Simulation summary

Calculations on the reactant complex of the gas-phase protolysis Ti(N(CH3)2)2Cl2 + HCOOH → Ti(N(CH3)2)(HCOO)Cl2 + HN(CH3)2 (singlet) with ωB97X-D3(BJ) yield a Ti-N distance (bond that the reaction breaks) of 1.84 Å, a Ti-N Mayer bond order (bond that the reaction breaks) of 1.19, a H-O distance (bond that the reaction breaks) of 0.99 Å, a H-O Mayer bond order (bond that the reaction breaks) of 0.88, a Ti-O distance (bond that the reaction forms) of 2.40 Å and a Ti-O Mayer bond order (bond that the reaction forms) of 0.22.

With B3LYP-D4/C-PCM, we obtain for the third transition state in the aqueous cleavage of the Ti-N bond of Ti(OOH)(OH)2-NHTi(OH)3 (a cluster model of titanium nitride in peroxide) by H2O2 (keeping its O-O bond) (3 further explicit waters, etchant at 1 mol/L, a path on which the metal first binds the new group; at this point: H transfer) a Ti-N distance (bond to the leaving group) of 2.149 Å and a magnitude of the imaginary frequency of 669 cm-1.

Calculations on the gas-phase protolysis Ti(N(CH$_{3}$)$_{2}$)4 + HI → Ti(N(CH$_{3}$)$_{2}$)3I + HN(CH$_{3}$)$_{2}$ with ωB97X-D3(BJ) yield a Ti-N distance (reacting bond in the first reactant) of 1.90 Å, a Ti-N Mayer bond order (reacting bond in the first reactant) of 0.96, a Hirshfeld charge on the Ti in the first reactant of 0.51 e, a H-I distance (reacting bond in the second reactant) of 1.61 Å and a H-I Mayer bond order (reacting bond in the second reactant) of 0.99.

With ωB97X-D3(BJ), we obtain for the transition state of the gas-phase reaction Ti(N(CH3)2)4 + SiH3NHSiH3 → Ti(N(SiH3)2)(N(CH3)2)3 + HN(CH3)2 (singlet path, step 2 of 2; second reactant: a molecular model of an imide bridge; surface modeled: silicon nitride) a Ti-N distance (bond that the reaction breaks) of 2.11 Å, a Ti-N Mayer bond order (bond that the reaction breaks) of 0.57, a H-N distance (bond that the reaction breaks) of 1.51 Å, a H-N Mayer bond order (bond that the reaction breaks) of 0.30, a Ti-N distance (bond that the reaction forms) of 3.25 Å and a Ti-N Mayer bond order (bond that the reaction forms) of 0.09.